Computed values

When BaSrNi2Zn2Ge4 (space group C222) is calculated with r2SCAN+rVV10, the density of states within about 0.4 eV of the Fermi energy is 0.472 states/eV per atom.

We ran LAK on Hf₂Al₃ (space group Fdd2) and found that its density of states within about 0.4 eV of the Fermi energy is 0.451 states/eV per atom.

We ran GGA-PBEsol on Pd₃In (space group Pm-3m) and found that its density of states within about 0.4 eV of the Fermi energy is 0.768 states/eV per atom.

When Pd₂NiPtSi₂ (space group P2₁/m) ((2+2) SL) is calculated with GGA-PBEsol, the density of states within about 0.4 eV of the Fermi energy is 0.207 states/eV per atom.

When CrMoB (space group P4/mbm) (1 + 1 superlattice) is calculated with r²SCAN, the density of states within about 0.4 eV of the Fermi energy is 0.695 states/eV per atom.

We ran r²SCAN on CeSeBr (space group P4/nmm) and found that its density of states within about 0.4 eV of the Fermi energy is 0.976 states/eV per atom, its spin polarisation near the Fermi level is 99.92 % and its largest local spin magnetic moment μ_spin is 0.993 μB.

We ran r²SCAN on Zn2SeS (space group P4/mmm) (1 + 1 superlattice) and found that its density of states within about 0.4 eV of the Fermi energy is 0.255 states/eV per atom.

We ran HSE on TaMo₃ (space group Fm-3m) and found that its density of states within about 0.4 eV of the Fermi energy is 0.405 states/eV per atom.

We ran LDA on NbVFe (space group Pmmn) ((2+2) SL) and found that its density of states within about 0.4 eV of the Fermi energy is 0.838 states/eV per atom, its polycrystalline shear modulus in the Voigt-Reuss-Hill approximation is 77.03 GPa, its Young's modulus (Voigt–Reuss–Hill average) is 208.4 GPa, its ν (Hill average) is 0.353, its longitudinal wave speed c_L in a polycrystal is 6.337 km s⁻¹ and its isotropic aggregate V_S is 3.023 km s⁻¹.

When Fe₃AlGe₂ (space group P4/mmm) is calculated with HSE, the density of states within about 0.4 eV of the Fermi energy is 0.230 states/eV per atom.

When HfZrCu₂Sn₄ (space group P4mm) is calculated with TPSS, the density of states within about 0.4 eV of the Fermi energy is 0.427 states/eV per atom.

When TaV₅ (space group P-3m1) is calculated with r²SCAN, the density of states within about 0.4 eV of the Fermi energy is 1.534 states/eV per atom.

We ran LDA on BaSrO₈ (space group P2/m) ((2+2) SL) (remark: doubtful: the cells may differ in a second way, such as a distortion that only some of them made, so their differences needn't come from the stated change) and found that its density of states within about 0.4 eV of the Fermi energy is 0.736 states/eV per atom.

When ZrCuGa (space group P6₃/mmc) is calculated with LDA, the density of states within about 0.4 eV of the Fermi energy is 0.705 states/eV per atom.

We ran r²SCAN on Y₆ZnCdN₂ (space group Pmma) ((2+2) SL) and found that its density of states within about 0.4 eV of the Fermi energy is 0.861 states/eV per atom.

We ran r2SCAN+SOC on HfZrCu2Ga2 (space group P-3m1) (1 + 1 superlattice) and found that its density of states within about 0.4 eV of the Fermi energy is 0.599 states/eV per atom.

We ran rMS-RPBEl on LuScCu₂Si₂ (space group P-3m1) ((1+1) SL) and found that its density of states within about 0.4 eV of the Fermi energy is 0.414 states/eV per atom.

We ran vdW-DF2 on TiGaRuIr (space group R-3m) ((4+4) SL) and found that its density of states within about 0.4 eV of the Fermi energy is 0.413 states/eV per atom.

When SrRhNiSb₂ (space group P4/nmm) is calculated with AM05, the density of states within about 0.4 eV of the Fermi energy is 0.621 states/eV per atom.

We ran HSE on Ru2Al3 (space group I4/mmm) and found that its density of states within about 0.4 eV of the Fermi energy is 0.188 states/eV per atom.

We ran vdW-DF2 on ZrTiTe₄ (space group C2/m) and found that its density of states within about 0.4 eV of the Fermi energy is 0.471 states/eV per atom.

When alpha-Ti (space group P63/mmc) is calculated with LDA, the density of states within about 0.4 eV of the Fermi energy is 1.272 states/eV per atom.

We ran HSE on A15 Nb₃Pt and found that its density of states within about 0.4 eV of the Fermi energy is 0.802 states/eV per atom.

We ran r²SCAN on Nb2Ir2SiGe (space group P-6m2) and found that its density of states within about 0.4 eV of the Fermi energy is 0.308 states/eV per atom.